First-principles data

SrMnF6 [R-3m] was studied in HSE06 hybrid DFT, where its hole effective mass (harmonic mean over directions) equals 2.746 m_e and its maximum spin magnetic moment on a single atom equals 2.670 μ_B.